Simulation summary

GGA-PBE predicts that beta-Sn$_3$N$_4$ in P6$_3$/m ((0001) biaxial strain, ε = -1%) has a volume of 17 Å³ per atom.
GGA-PBEsol gives FeCo2Pd in P4mm (remark: doubtful: it includes the strain energy of another functional's geometry) a formation energy of 0.0 eV per atom.
PET-OMat-S (machine-learned potential) predicts that monoclinic TaSi$_3$C$_2$Ge$_2$ in Pm has a formation energy of 0.1 eV per atom.
r²SCAN predicts that monoclinic Ti$_5$Nb$_2$N$_7$ in C2/m (remark: doubtful: it includes the strain energy of another functional's geometry) has a formation energy of -1.7 eV per atom.
GFN1-xTB (tight binding) predicts that monoclinic Ga$_3$Al$_4$P$_2$As$_5$ in Cm ((010) biaxial strain, ε = -2%) has an energy relative to the unstrained cell of 7.017 meV/atom and a mean in-plane stress, positive in tension of -2.549 GPa.
GGA-PBE gives cubic SrTiO3 in Pm-3m (+0.5% biaxial strain in the (001) plane) a density of 4.943 g/cm³, a mean distance to the nearest neighbour of 2.136 Å, a shortest distance from Sr to its first shell of neighbours of 2.790 Å, a longest distance from Sr to its first shell of neighbours of 2.801 Å and a strain normal to the (001) plane of -0.308 %. Experimentally, unstrained SrTiO3 (tausonite, cubic perovskite, Pm-3m) has a density of 5.12 g/cm³.
PET-MAD-S 1.6 (machine-learned potential) predicts that hexagonal Mg$_3$Sc in P6$_3$/mmc has a volume of 26 Å³ per atom.
GGA-PBEsol predicts that monoclinic HfTiSiGe in Pm ((001) biaxial strain, ε = -2%) has a lattice constant a of 5.066 Å, a lattice constant b of 3.604 Å, a lattice constant c of 7.380 Å, a density of 8.563 g/cm³, a mean distance to the nearest neighbour of 2.514 Å and a shortest distance from Hf to its first shell of neighbours of 2.582 Å.
GGA-PBEsol gives SiC in P3m1 (-2.4% biaxial strain in the (10-10) plane) a lowest optical phonon at the zone centre (negative if imaginary) of 160.6 cm⁻¹, a mean electronic relative permittivity of 7.051 and a long-wavelength refractive index (mean over directions) of 2.655. Experiment gives unstrained SiC (4H, P63mc) a refractive index of 2.698 (at 498 nm). Experiment gives unstrained SiC (phase not stated) an electronic permittivity of 6.52 (300 K).
GGA-PBEsol gives orthorhombic ZrNbMo$_2$Si$_4$ in Pmmm a density of states within about 0.2 eV of the Fermi level of 0.569 states/eV per atom.
GGA-PBE predicts that NaVOH3 in P-1 (remark: not the ground state) has a calculated band gap of 0.0 eV.
GGA-PBEsol predicts that CsCl-type CsBr in Pm$\bar{3}$m has a bulk modulus of 16 GPa. Measurements on CsBr (Pm-3m) find a bulk modulus of 15.5 GPa (CsCl type).
DFT-LDA predicts that rhombohedral NbMo in R$\bar{3}$m has a formation energy of 0.3 eV per atom.
RPBE predicts that SrPbTi2O6 in P4/mmm (+2.4% biaxial strain in the (001) plane, other dimensions held) (remark: doubtful) has a hole mass (harmonic mean over directions) of 1.754 m_e.
MS2 predicts that cubic GaAs (3 GPa) has a hole mass (harmonic mean over directions) of 0.142 m_e. As measured, GaAs (F-43m) at ambient pressure has a hole mass of 0.5 m_e (averaged).
LAK gives alpha-quartz GeO$_2$ in P3$_2$21 ((0001) biaxial strain, ε = +3%) (remark: doubtful) a hole mass (harmonic mean over directions) of 3.791 m_e.